First-principles data

bare (0001) surface of α-Al₂O₃, surface Al atom (bonded to 5 O; 1.2 Å below the adsorbate-free surface's top heavy atom) beside reacted SiI4 (split into I3Si (on Al and O) and I (on Al)), coverage 0.73 per nm²; HSE06 ΔSCF on r2SCAN+rVV10 geometries (remark: its lab check passed, but had no case like this; its calibration, in a metal, may not carry over; other products may be lower); BE(Al 2p3/2) relative to E_vac of the surface prior to adsorption (single-line experimental calibration): 78.42 eV
bare NiAl (110) substrate, surface Al atom (bonded to 6 Ni and 2 Al, and to N of the adsorbate; 0.2 Å above the adsorbate-free surface's top heavy atom) beside intact adsorbed MeNH2, coverage 1.08 per nm²; RPBE ΔSCF on r2SCAN+rVV10 geometries (remark: its lab check passed, but had no case like this; its calibration, in a metal, may not carry over); Al 2p3/2 binding energy (referenced to the Fermi level, calibrated to one measured line): 72.79 eV
bare RuAl (110) substrate, surface Al atom (bonded to 6 Ru and 4 Al, and to Si of the adsorbate; 0.1 Å below the adsorbate-free surface's top heavy atom) beside reacted SiMeCl3 (split into CH3Si (on Al and Ru) and 3 × Cl (on Al and Ru)), coverage 1.00 per nm²; PBEsol ΔSCF on r2SCAN+rVV10 geometries (remark: its lab check passed, but had no case like this; its calibration, in a metal, may not carry over; other products may be lower); Al 2p3/2 binding energy (referenced to the Fermi level, calibrated to one measured line): 72.01 eV
bare AlN(10-10), surface Al atom (bonded to 3 N, and to N of the adsorbate; level with the adsorbate-free surface's top heavy atom; one of 2 alike) beside reacted SiMe2(NMe2)2 (split into C4H12NSi (on Al and N) and C2H6N (on Al)), coverage 1.08 per nm²; PBEsol ΔSCF on r2SCAN+rVV10 geometries (remark: its lab check passed, but had no case like this; its calibration, in a metal, may not carry over; other products may be lower); BE(Al 2p3/2) relative to E_vac of the surface prior to adsorption (single-line experimental calibration): 77.57 eV